DFT results

Task: estimate the DFT-r2SCAN result for a neutral Zn vacancy (site 1 of 2) in MgZn2O3 in Cmc21 (24-atom cell).
Answer: net spin moment of the cell 2 μB and largest spin moment on one atom 0.419 μB